{"compound": "BiY3Se6", "space_group": "Pm", "method": "r²SCAN+D3(BJ)", "frequency of the lowest Γ-point optical mode (negative values denote imaginary frequencies) [cm-1]": 46.41}
{"compound": "Mg-Pd-Sn compound Mg4PdSn", "space_group": "I422", "method": "PBEsol", "density of states within about 0.2 eV of the Fermi energy [states/eV per atom]": 0.429}
{"compound": "RuCo2Ag", "space_group": "P3m1", "method": "PET-OMat-S (machine-learned potential)", "C44 [GPa]": 49.16, "Poisson's ratio (Voigt–Reuss–Hill average)": 0.319, "speed of sound (longitudinal, polycrystalline) [km s⁻¹]": 5.078, "transverse acoustic velocity v_T in polycrystalline form [km s⁻¹]": 2.620, "Debye temperature Θ_D from the average sound velocity [K]": 367.3}
{"compound": "K-Na-Bi compound K2NaBi", "space_group": "P6_3/mmc", "method": "MACE-MPA-0 (machine-learned potential)", "G_H [GPa]": 8.08, "Hill-averaged Young's modulus [GPa]": 20.29, "C11 [GPa]": 29.07, "C12 [GPa]": 11.10, "C13 [GPa]": 6.21, "C33 [GPa]": 21.98}
{"compound": "ScGaAl2N4", "space_group": "Cmmm", "system": "+2% biaxial strain in the (100) plane", "method": "r2SCAN", "remark": "doubtful: two programs disagree under PBEsol", "κ_l,avg (300 K) [W m⁻¹ K⁻¹]": 8.168, "directionally averaged lattice thermal conductivity at 300 K without isotope scattering [W m⁻¹ K⁻¹]": 8.187}
{"compound": "LaAuSn", "space_group": "P63mc", "system": "-2% biaxial strain in the (0001) plane", "method": "PBEsol", "strain energy [meV atom⁻¹]": 10.27, "average in-plane normal stress (+ tensile, − compressive) [GPa]": -3.277}
{"compound": "LaAu2B2C", "space_group": "I4/mmm", "method": "LDA", "atomic volume [Å³ per atom]": 14.0}
{"compound": "Pb2GeSi7", "space_group": "R3m", "system": "on the lattice of Sn2GeSi7", "method": "PBEsol+SOC", "density of states within about 0.2 eV of the Fermi energy [states/eV per atom]": 0.126}
{"compound": "K2Na2ZrS3Se", "space_group": "Cm", "method": "PBEsol", "n_avg (long-wavelength limit, mean over directions)": 1.747}
{"compound": "Sr2CuO2F2", "space_group": "I4/mmm", "method": "PBEsol", "density of states within about 0.2 eV of the Fermi energy [states/eV per atom]": 0.102}
{"compound": "β-gallium nitride", "system": "+3% uniaxial strain along [111]", "method": "WC", "strain energy [meV atom⁻¹]": 11.17, "uniaxial stress σ (positive in tension) [GPa]": 10.28}
{"compound": "Rh3CuNi4", "space_group": "P4/mmm", "system": "on the lattice of Rh3CuAl4", "method": "SCAN", "total magnetic moment per atom [Bohr magnetons per atom]": 0.87}